DFT results

Task: estimate the r2SCAN meta-GGA result for trigonal LaBiGeO6 in P312.
Answer: mass density 6.83 g cm⁻³, decomposition energy (negative if stable) 46 meV atom⁻¹ and cohesive energy (E_coh) 5.07 eV per atom

Task: estimate the r2SCAN+rVV10 result for tetragonal La32NTe23 in I-4.
Answer: mass density 7.05 g cm⁻³, decomposition energy (negative if stable) 65 meV atom⁻¹, cohesive energy (E_coh) 5.04 eV per atom and D(E_F) 0.39 per eV per atom

Q: What does r2SCAN meta-GGA give for FeCo5Al4 in P4/mmm?
A: The mass density is 6.69 g cm⁻³, the decomposition energy (negative if stable) is 16 meV atom⁻¹, the cohesive energy (E_coh) is 4.73 eV per atom and the D(E_F) is 0.22 per eV per atom.

Task: estimate the r2SCAN meta-GGA result for trigonal AgTa4S8 in P3m1.
Answer: mass density 6.69 g cm⁻³, decomposition energy (negative if stable) 98 meV atom⁻¹, cohesive energy (E_coh) 5.51 eV per atom and D(E_F) 0.33 per eV per atom

Task: estimate the r2SCAN meta-GGA result for hexagonal NbV26N27 in P-6m2.
Answer: mass density 6.43 g cm⁻³, decomposition energy (negative if stable) 11 meV atom⁻¹, cohesive energy (E_coh) 6.09 eV per atom and D(E_F) 0.10 per eV per atom

Q: What does r2SCAN meta-GGA give for Pd2Te3Se in P-3m1?
A: The mass density is 7.83 g cm⁻³, the decomposition energy (negative if stable) is 21 meV atom⁻¹, the cohesive energy (E_coh) is 3.23 eV per atom and the D(E_F) is 0.43 per eV per atom.

Q: What does r2SCAN meta-GGA give for CuPS in Pnma?
A: The mass density is 3.88 g cm⁻³ and the cohesive energy (E_coh) is 3.63 eV per atom.

Task: estimate the r2SCAN+U result for orthorhombic YMoO3 in Pnma.
Answer: mass density 6.25 g cm⁻³ and decomposition energy (negative if stable) -22 meV atom⁻¹

Q: What does r2SCAN+D4 give for triclinic Li4Ge(C6H4O2N)(C6H4O3N)3·4H2O in P1?
A: The mass density is 1.67 g cm⁻³ and the decomposition energy (negative if stable) is 284 meV atom⁻¹.

Task: estimate the r2SCAN meta-GGA result for tetragonal Cd2SnGeP4 in I-4.
Answer: mass density 4.68 g cm⁻³, decomposition energy (negative if stable) 4 meV atom⁻¹ and cohesive energy (E_coh) 3.02 eV per atom

Q: What does r2SCAN+rVV10 give for hexagonal LiBeSb in P63mc?
A: The mass density is 4.54 g cm⁻³, the decomposition energy (negative if stable) is 14 meV atom⁻¹ and the cohesive energy (E_coh) is 3.09 eV per atom.

Q: What does r2SCAN+rVV10 give for triclinic (NH4)4Rb4NaCd6InF24 in P-1?
A: The mass density is 4.21 g cm⁻³, the decomposition energy (negative if stable) is 11 meV atom⁻¹ and the cohesive energy (E_coh) is 3.64 eV per atom.

Task: estimate the GGA-PBEsol result for Ir2HfIn in Fm-3m.
Answer: mass density 16.77 g cm⁻³, decomposition energy (negative if stable) 94 meV atom⁻¹ and D(E_F) 1.18 per eV per atom

Q: What does r2SCAN meta-GGA give for orthorhombic Sc7Pd39AlSn8Si in Imm2?
A: The mass density is 9.53 g cm⁻³, the cohesive energy (E_coh) is 4.66 eV per atom and the D(E_F) is 0.187 per eV per atom.

Task: estimate the r2SCAN meta-GGA result for Np4Zr5C5N4 in I4/mmm.
Answer: mass density 10.11 g cm⁻³, decomposition energy (negative if stable) 36 meV atom⁻¹, cohesive energy (E_coh) 6.94 eV per atom and D(E_F) 0.41 per eV per atom

Task: estimate the r2SCAN meta-GGA result for cubic V3WC3 in I-43m.
Answer: mass density 8.68 g cm⁻³, cohesive energy (E_coh) 6.91 eV per atom and D(E_F) 0.46 per eV per atom

Task: estimate the r2SCANh result for rhombohedral Ag16HfTa14MoO48 in R3.
Answer: mass density 9.11 g cm⁻³ and decomposition energy (negative if stable) 13 meV atom⁻¹

Task: estimate the r2SCAN meta-GGA result for orthorhombic TaIr2 in Pnma.
Answer: mass density 20.47 g cm⁻³, cohesive energy (E_coh) 8.08 eV per atom and D(E_F) 0.476 per eV per atom

Q: What does r2SCAN meta-GGA give for rhombohedral AgCu3Al4O8 in R-3m?
A: The mass density is 5.45 g cm⁻³, the decomposition energy (negative if stable) is 26 meV atom⁻¹ and the cohesive energy (E_coh) is 5.48 eV per atom.

Task: estimate the r2SCAN meta-GGA result for Ni7Si2 in P-31m.
Answer: mass density 8.27 g cm⁻³, decomposition energy (negative if stable) 15 meV atom⁻¹, cohesive energy (E_coh) 5.03 eV per atom and D(E_F) 0.63 per eV per atom

Q: What does r2SCAN+rVV10 give for orthorhombic KSi25P5 in Imm2?
A: The mass density is 2.35 g cm⁻³, the decomposition energy (negative if stable) is 54 meV atom⁻¹ and the cohesive energy (E_coh) is 4.55 eV per atom.

Task: estimate the r2SCAN+U+rVV10 result for triclinic Li4Cr5F30 in P-1.
Answer: mass density 3.23 g cm⁻³ and decomposition energy (negative if stable) 4 meV atom⁻¹

Task: estimate the r2SCAN meta-GGA result for Zn8TeSe7 in F-43m.
Answer: mass density 5.33 g cm⁻³, decomposition energy (negative if stable) 13 meV atom⁻¹ and cohesive energy (E_coh) 2.79 eV per atom

Q: What does r2SCAN meta-GGA give for hexagonal ThMgSbN in P63mc?
A: The mass density is 7.18 g cm⁻³, the decomposition energy (negative if stable) is 173 meV atom⁻¹ and the cohesive energy (E_coh) is 4.90 eV per atom.

Q: What does r2SCAN meta-GGA give for RaSnO3 in P63/mmc?
A: The mass density is 8.58 g cm⁻³, the decomposition energy (negative if stable) is -29 meV atom⁻¹ and the cohesive energy (E_coh) is 5.01 eV per atom.

Q: What does r2SCAN meta-GGA give for trigonal Zr3Tl2N2 in P-3m1?
A: The mass density is 9.67 g cm⁻³, the cohesive energy (E_coh) is 5.51 eV per atom and the D(E_F) is 0.516 per eV per atom.

Task: estimate the r2SCAN meta-GGA result for orthorhombic Mn5Co2N in Cmmm.
Answer: mass density 7.09 g cm⁻³, decomposition energy (negative if stable) 49 meV atom⁻¹, cohesive energy (E_coh) 4.08 eV per atom and D(E_F) 0.39 per eV per atom

Q: What does r2SCAN meta-GGA give for MgSi(BO3)2 in R-3?
A: The mass density is 3.46 g cm⁻³, the decomposition energy (negative if stable) is 60 meV atom⁻¹ and the cohesive energy (E_coh) is 6.33 eV per atom.

Q: What does r2SCAN meta-GGA give for trigonal Ni3Pt7B in P3m1?
A: The mass density is 17.19 g cm⁻³, the decomposition energy (negative if stable) is 50 meV atom⁻¹, the cohesive energy (E_coh) is 5.57 eV per atom and the D(E_F) is 0.54 per eV per atom.

Task: estimate the r2SCAN meta-GGA result for CaYAlSiO6 in Pc.
Answer: mass density 4.82 g cm⁻³, decomposition energy (negative if stable) 93 meV atom⁻¹ and cohesive energy (E_coh) 6.53 eV per atom

Q: What does r2SCAN meta-GGA give for CdO in Fm-3m?
A: The mass density is 8.18 g cm⁻³, the decomposition energy (negative if stable) is -338 meV atom⁻¹ and the cohesive energy (E_coh) is 3.19 eV per atom.
Experiment gives it a density of 8.2 g/cm³ (rock-salt) and a cohesive energy of 3.2 eV per atom (rocksalt).

Q: What does r2SCAN meta-GGA give for cubic AgSbO3 in Pn-3?
A: The mass density is 6.65 g cm⁻³ and the decomposition energy (negative if stable) is 51 meV atom⁻¹.